{"compound": "O6PbPdPt2", "space_group": "Cmmm, orthorhombic", "method": "PBEsol+DMFT", "largest paramagnetic-state d-shell local moment at long times [Bohr magnetons]": 0.080, "max. d-shell μ_inst [Bohr magnetons]": 0.865, "ratio of the quasiparticle effective mass to the band mass": 1.040}
{"compound": "Co4Pt3Ti", "space_group": "I4/mmm, tetragonal", "system": "at a pressure of 9 GPa", "method": "PBEsol+DMFT", "largest paramagnetic-state d-shell local moment at long times [Bohr magnetons]": 0.692, "max. d-shell μ_inst [Bohr magnetons]": 1.596, "ratio of the quasiparticle effective mass to the band mass": 1.962}
{"compound": "defect chalcopyrite Ga2MnSe4", "system": "uniaxially strained by -0.5% along [001]", "method": "PBEsol+DMFT", "largest paramagnetic-state d-shell local moment at long times [Bohr magnetons]": 4.810, "max. d-shell μ_inst [Bohr magnetons]": 4.830}
{"compound": "Mn2Co2PtNi3", "space_group": "C2/m", "method": "PBEsol+DMFT", "remark": "not the ground state", "largest paramagnetic-state d-shell local moment at long times [Bohr magnetons]": 3.356, "max. d-shell μ_inst [Bohr magnetons]": 3.556}
{"compound": "Fe3Si2", "space_group": "R-3m", "method": "PBEsol+DMFT", "largest paramagnetic-state d-shell local moment at long times [Bohr magnetons]": 0.904, "max. d-shell μ_inst [Bohr magnetons]": 1.897, "ratio of the quasiparticle effective mass to the band mass": 2.248}
{"compound": "Al4Co3Ni", "space_group": "Im-3m, cubic", "system": "with the lattice vectors of Co3PtAl4", "method": "PBEsol+DMFT", "largest paramagnetic-state d-shell local moment at long times [Bohr magnetons]": 0.287, "max. d-shell μ_inst [Bohr magnetons]": 1.356, "ratio of the quasiparticle effective mass to the band mass": 1.573}
{"compound": "MnPdSeS3", "space_group": "Cm", "system": "on the lattice of MnNiSeS3", "method": "PBEsol+DMFT", "largest paramagnetic-state d-shell local moment at long times [Bohr magnetons]": 3.051, "max. d-shell μ_inst [Bohr magnetons]": 3.317}
{"compound": "B4CoFe7", "space_group": "Amm2, orthorhombic", "system": "at a pressure of 6 GPa", "method": "PBEsol+DMFT", "largest paramagnetic-state d-shell local moment at long times [Bohr magnetons]": 1.078, "max. d-shell μ_inst [Bohr magnetons]": 1.989, "ratio of the quasiparticle effective mass to the band mass": 2.038}
{"compound": "Co3NiRu", "space_group": "R3m, rhombohedral", "method": "PBEsol+DMFT", "largest paramagnetic-state d-shell local moment at long times [Bohr magnetons]": 0.886, "max. d-shell μ_inst [Bohr magnetons]": 1.656, "ratio of the quasiparticle effective mass to the band mass": 2.045}
{"compound": "Ir5Ni", "space_group": "Cmmm, orthorhombic", "method": "PBEsol+DMFT", "largest paramagnetic-state d-shell local moment at long times [Bohr magnetons]": 0.184, "max. d-shell μ_inst [Bohr magnetons]": 1.075, "ratio of the quasiparticle effective mass to the band mass": 1.127}
{"compound": "B6CrMn2", "space_group": "P6/mmm, hexagonal", "method": "PBEsol+DMFT", "largest paramagnetic-state d-shell local moment at long times [Bohr magnetons]": 1.621, "max. d-shell μ_inst [Bohr magnetons]": 2.358}
{"compound": "AlIrLiNb", "space_group": "F-43m, cubic", "method": "PBEsol+DMFT", "largest paramagnetic-state d-shell local moment at long times [Bohr magnetons]": 0.048, "max. d-shell μ_inst [Bohr magnetons]": 1.721}